r²SCAN gives zirconium incorporated on the tantalum sublattice (Zr_{Ta}) in orthorhombic TiTa2Mo [Immm, no. 71] (1 out of 18) a D(E) averaged from about 0.4 eV below to about 0.4 eV above E_F of 1.108 states/eV per atom.
r²SCAN predicts that carbon incorporated on the oxygen sublattice (C_{O}) in trigonal Ag5Pb2O6 [P-31m, no. 162] (1 out of 12) has a substitution energy of 4.98 eV.
r²SCAN predicts that Ca6TaO8 [Fm-3m] has an E_form of -3.15 eV atom⁻¹.
LDA gives the (010) orthorhombic ordered Cd0.8Hg0.2S0.8Te0.2 surface [Imm2, no. 44] (8.5 Å thick layer) an ionization energy of 5.50 eV.
r²SCAN predicts that TiNi2Si2 [P4/nmm] has a V/N of 12.7 Å³/atom.
AM05 predicts that arsenic incorporated on the bismuth sublattice (As_{Bi}) in tetragonal indium bismuthide (InBi) [P4/nmm, no. 129] (1 out of 16) has a D(E) averaged from about 0.4 eV below to about 0.4 eV above E_F of 0.353 states/eV per atom.
TASK predicts that hexagonal Fe6SiSn2 [P-62m, no. 189] has a D(E) averaged from about 0.4 eV below to about 0.4 eV above E_F of 0.646 states/eV per atom, a degree of spin polarisation around E_F of -46.74 % and a maximum atom-resolved spin moment of 2.730 Bohr magnetons.
r²SCAN gives the (100) monoclinic ordered InP0.6As0.4 surface [C2, no. 5] (18.8 Å thick layer) a surface energy of 0.94 J/m^2.